At the ωB97X-D3(BJ) level, gaseous GeClBr3⁻ (doublet, anion of: tribromochlorogermane) shows a lowest Hirshfeld spin population on one Br atom of 0.10 and a highest Hirshfeld spin population on one Br atom of 0.26.